Q: What does HSE12s give for the (100) surface of LaPdGeP in P4/nmm (8.3 Å film) (remark: doubtful: it includes the strain energy of another functional's geometry)?
A: The surface energy is 1.14 J/m².